| crystal | method | segregation energy ΔE$_{seg}$ vs. bulk [eV] | electron injection barrier shift [eV] |
|---|---|---|---|
| tin replacing silicon at site 4 (surrounded by 4 Ti and 3 Si) in atomic plane 1 of sample 1 of an amorphous Ti$_{0.50}$Si$_{0.50}$ contact on silicon | HSE06+SOC | -0.26 | 0.03 |
| S_Ge on the film side of the a-Ti$_{0.62}$(Si,Ge)0.38/Si$_{0.5}$Ge$_{0.5}$ interface (site 6, coordinated by 7 Ti and 2 Si, sample 4) | r²SCAN (VASP, unrelaxed, k points: 2) | -2.48 | -0.024 |
| a-Pt$_{0.50}$Si$_{0.50}$/Si (contact sample 1, dopant: As_Si, plane 1, site 1, NN: 4 Si) | r²SCAN (VASP, unrelaxed, k points: 2, spin orbit: False) | -0.72 | -0.357 |
| phosphorus atom replacing silicon at film site 8, with 4 titanium and 5 silicon neighbours, in wide sample 4 of an amorphous Ti$_{0.50}$Si$_{0.50}$ contact to silicon | HSE06+SOC | -0.78 | 0.061 |
| boron dopant replacing germanium at site 6 of plane 1, next to 1 Ti, 1 Ge and 2 Si atoms, in an amorphous Ti$_{0.50}$(Si,Ge)0.50 contact to Si$_{0.5}$Ge$_{0.5}$ (wide sample 6) | r²SCAN (our DFT code, on VASP's structure) | 0.21 | 0.062 |
| a-Ti$_{0.50}$Si$_{0.50}$/Si (contact sample 10, dopant: B_Si, plane 5, site 2, NN: 4 Si) | r²SCAN (VASP, unrelaxed, k points: 4) | -0.36 | 1.118 |
| a-Ti$_{0.50}$Si$_{0.50}$/Si (contact sample 14, dopant: As_Si, plane 3, site 4, NN: 4 Si) | r²SCAN (VASP, unrelaxed, k points: 4) | -0.65 | -0.247 |
| indium replacing silicon at site 1 (surrounded by 3 Ti and 3 Si) in atomic plane 1 of sample 11 of an amorphous Ti$_{0.50}$Si$_{0.50}$ contact on silicon | HSE06+SOC | -1.65 | 0.05 |